[RPBE at r2SCAN's lattice] aluminium nitride (AlN), Ge at the Al position neighboring Si at the Al position (Ge(Al)–Si(Al)), charge 0, Cs symmetry: average distance between the defect Si atom and 2 neighboring N atoms = 1.743 angstrom